Computed values

PbSi$_5$C$_6$ (C222) by r2SCAN meta-GGA => v$_t$ (polycrystal) 5.697 km/s, Debye characteristic temperature from elastic data 830.5 K